| Formula | Functional | Remark | Antiphase boundary energy (at the chemical potential of elemental Si) [J/m²] |
|---|---|---|---|
| Si-rich antiphase boundary on (0 0 1) with displacement vector 1/3[0 0 1] in C11b WSi2 | DFT (PBEsol) | not checked against measurements | 2.872 |